{"formula": "SrCa2ZnN", "sg": "P4/mmm", "case": "neutral N interstitial, 30-atom cell, from the pure elements", "xc": "BEEF-vdW", "remark": "doubtful: it includes the strain energy of another functional's geometry", "energy of formation [eV]": -1.15}
{"formula": "TaNbW14", "sg": "Cmmm", "case": "neutral W vacancy (site 3 of 6), 32-atom cell, from the pure elements", "xc": "SG4", "remark": "doubtful: it includes the strain energy of another functional's geometry", "energy of formation [eV]": 4.04}
{"formula": "LaCu2Ga3", "sg": "P6/mmm, hexagonal", "case": "neutral Cu vacancy (V_Cu), supercell size: 36 atoms, reference: pure elements", "xc": "HSE06", "remark": "doubtful: it includes the strain energy of another functional's geometry", "energy of formation [eV]": 0.47}
{"formula": "ordered ZrS1.5Te0.5", "sg": "C2/m, monoclinic", "case": "neutral Te vacancy (V_Te), supercell size: 36 atoms, reference: pure elements", "xc": "r²SCAN", "remark": "doubtful: it includes the strain energy of another functional's geometry", "energy of formation [eV]": 2.25}
{"formula": "Cd4Hg2Se5Te", "sg": "P3m1, trigonal", "case": "neutral Hg vacancy (V_Hg) (site 1 of 2), supercell size: 48 atoms, reference: pure elements", "xc": "optB88-vdW", "remark": "doubtful: it includes the strain energy of another functional's geometry", "energy of formation [eV]": 1.40}
{"formula": "PbFCl-type CaHCl", "sg": "P4/nmm", "case": "neutral H vacancy, 48-atom cell, from the pure elements", "xc": "r²SCAN", "energy of formation [eV]": 1.49}
{"formula": "LaMnF5", "sg": "C2/c, monoclinic", "case": "neutral F vacancy (V_F) (next to 1 Mn), supercell size: 28 atoms, reference: pure elements", "xc": "PBEsol", "remark": "not the ground state", "energy of formation [eV]": 5.89}
{"formula": "In2STe2", "sg": "Fdd2, orthorhombic", "case": "neutral Ne in an interstitial position (Ne_i), supercell size: 30 atoms, reference: pure elements", "xc": "r2SCAN+D3(BJ)", "remark": "doubtful: it includes the strain energy of another functional's geometry", "energy of formation [eV]": 0.00}